Simulation summary

initially clean w-ZnO(10-10) with 4.5 nm⁻² O exchanged for S, surface unit cell of 1.34 nm² by r2SCAN+rVV10 (remark: from a provisional projection) => average S–Zn ICOHP of added S bonded to 3 Zn -2.47 eV, mean S-Zn bond order (ICOBI) for added S bonded to 3 Zn 0.41